{"formula": "ZrTaNb", "sg": "P3m1", "case": "-3.6% biaxial strain in the (0001) plane", "xc": "SevenNet-0 (machine-learned potential)", "E(ε) − E(0) [meV per atom]": 26.87, "mean in-plane stress σ_∥ (positive = tensile) [GPa]": -7.100}
{"formula": "chalcopyrite cadmium tin arsenide", "case": "-1.5% equibiaxial strain in (110)", "xc": "DFT-PBEsol", "E(ε) − E(0) [meV per atom]": 4.177, "mean in-plane stress σ_∥ (positive = tensile) [GPa]": -1.519}
{"formula": "sodium lanthanum titanate", "sg": "P4/mmm, no. 123", "case": "ε = +1.6% along [110], all other strain components zero", "xc": "DFT-r2SCAN", "E(ε) − E(0) [meV per atom]": 2.775, "uniaxial stress (tension positive) [GPa]": 5.116}
{"formula": "Pb3Sn2Se5", "sg": "I4/mmm, no. 139", "case": "-0.5% equibiaxial strain in (001)", "xc": "MACE-MPA-0 (machine-learned potential)", "E(ε) − E(0) [meV per atom]": 0.521, "mean in-plane stress σ_∥ (positive = tensile) [GPa]": -0.581}
{"formula": "Li2MgBr4", "sg": "Cmmm, no. 65", "case": "+0.8% [010] uniaxial strain", "xc": "DFT-PBEsol", "E(ε) − E(0) [meV per atom]": 0.122, "uniaxial stress (tension positive) [GPa]": 0.249}
{"formula": "Ti5Pd2NiSi8", "sg": "Pm, no. 6", "case": "-1% equibiaxial strain in (001)", "xc": "PET-OMat-S (machine-learned potential)", "E(ε) − E(0) [meV per atom]": 2.185, "mean in-plane stress σ_∥ (positive = tensile) [GPa]": -2.398}
{"formula": "manganese aluminum", "sg": "Pm-3m, no. 221", "case": "+1% biaxial (110) strain at constant perpendicular cell length", "xc": "SevenNet-l3i5 (machine-learned potential)", "E(ε) − E(0) [meV per atom]": 1.981, "mean in-plane stress σ_∥ (positive = tensile) [GPa]": 2.378}
{"formula": "AgCuInGaSe4", "sg": "I-4, no. 82", "case": "+1% equibiaxial strain in (100)", "xc": "PET-OMat-S (machine-learned potential)", "E(ε) − E(0) [meV per atom]": 0.834, "mean in-plane stress σ_∥ (positive = tensile) [GPa]": 0.512}
{"formula": "BaTiSe3", "sg": "P3m1", "case": "+4.5% shear strain between [0001] and [11-20]", "xc": "DFT-PBEsol", "E(ε) − E(0) [meV per atom]": 4.726, "σ_shear [GPa]": 1.285}
{"formula": "Hf2Ni2Au", "sg": "P4/mbm", "case": "-3% biaxial strain in the (100) plane", "xc": "DFT-r2SCAN", "remark": "doubtful", "E(ε) − E(0) [meV per atom]": 27.22}
{"formula": "Pt4Ni5", "sg": "I4/mmm", "case": "+1.6% biaxial strain in the (001) plane, other dimensions held", "xc": "SevenNet-l3i5 (machine-learned potential)", "E(ε) − E(0) [meV per atom]": 7.720, "mean in-plane stress σ_∥ (positive = tensile) [GPa]": 5.650}
{"formula": "Pt4Ag3Sn", "sg": "I4/mmm, no. 139", "case": "-1.2% equibiaxial strain in (110)", "xc": "DFT-PBEsol", "E(ε) − E(0) [meV per atom]": 3.682, "mean in-plane stress σ_∥ (positive = tensile) [GPa]": -3.067}
{"formula": "Sc3RuIr2Al3", "sg": "P-62m, no. 189", "case": "-1.2% [0001] uniaxial strain", "xc": "vdW-DF3-opt1", "E(ε) − E(0) [meV per atom]": 0.839, "uniaxial stress (tension positive) [GPa]": -1.331}
{"formula": "BaCu2O2", "sg": "I41/amd", "case": "+2% uniaxial strain along [100], other dimensions held", "xc": "rigid-ion Morse (force field)", "E(ε) − E(0) [meV per atom]": 1.774, "uniaxial stress (tension positive) [GPa]": 1.723}
{"formula": "orthorhombic silicon diselenide", "case": "+3% equibiaxial strain in (001)", "xc": "rev-vdW-DF2", "E(ε) − E(0) [meV per atom]": 2.901, "mean in-plane stress σ_∥ (positive = tensile) [GPa]": 0.605}
{"formula": "Hf3FeCo2", "sg": "P-3m1, no. 164", "case": "strained +4.5% in shear between [11-20] and [1-100]", "xc": "MACE-MPA-0 (machine-learned potential)", "E(ε) − E(0) [meV per atom]": 6.188, "σ_shear [GPa]": 2.823}